{"formula": "reaction of adsorbed Al(CH3)3Cl with adsorbed Rh(CO)2 to form adsorbed Al(CH3)2Cl and Rh(CH3)(CO)2 on Rh(100)", "xc": "harmonic transition-state theory on r²SCAN+rVV10//rev-vdW-DF2", "remark": "the same calculation in rev-vdW-DF2 missed its lab check on barriers; the path may rise further; a lower minimum lies just before the saddle; only an estimate, as no saddle converged; further bonds break past the saddle", "log10 of the forward rate constant in s⁻¹ (200 °C, per site at unit coverages)": 9.5, "log10 of the forward rate constant in s⁻¹ (300 °C, per site at unit coverages)": 9.9, "log10 of the forward rate constant in s⁻¹ (400 °C, per site at unit coverages)": 10.2}